DFT results

Formula & Case & Functional & Remark & Result \\
\hline
Cl substituting for Al at the coincidence θ-CuAl$_{2}$–TaN interface (Al-terminated CuAl$_{2}$(001), N-terminated WC-type TaN(0001)) & most compressed Al site, solute density 1/1.08 nm⁻², coincidence cell 3:15, twist 15°, ε(TaN) = 0.1%, -3.7% & r2SCAN meta-GGA & not checked against measurements; an idealized interface, with no sites tried inside the TaN; may depend strongly on the coverage; the solute relaxes over 1 Å off that site & segregation energy from a substitutional site in bulk CuAl2 (negative if bound) 0.48 eV \\
Mg on the Al sublattice at the Σ5 (310)[001] symmetric tilt GB of θ-phase CuAl$_2$ & solute swapped for an Al atom 2.2 Å from the plane of the boundary, one per 0.91 nm² of boundary area & r2SCAN meta-GGA & not checked against measurements & segregation energy from a substitutional site in bulk CuAl2 (negative if bound) -0.09 eV \\
Sn substituting for Al at the coincidence interface of Al-terminated θ-CuAl2(001) with TiN(001) & one solute atom per 0.72 nm², matched at 1:4 surface cells, rotated by 0°, TiN strained by 0.3% and 0.3% & DFT (PBEsol) & not checked against measurements; an idealized interface, with no sites tried inside the TiN; the solute relaxes over 1 Å off that site & segregation energy from a substitutional site in bulk CuAl2 (negative if bound) (most stable site) 0.38 eV \\
Ti_Al at the Al-terminated θ-CuAl$_2$(001)/O-terminated α-quartz SiO$_2$(0001) coincidence interface & one impurity atom per 1.08 nm², near-coincidence match of 3:5 surface cells, in-plane rotation 15°, misfit accommodated by straining SiO$_2$ 3.5% and -0.4% & RPBE & not checked against measurements; an idealized interface, with no sites tried inside the SiO2; the partner has distorted & segregation energy from a substitutional site in bulk CuAl2 (negative if bound) (most stable site) -0.20 eV \\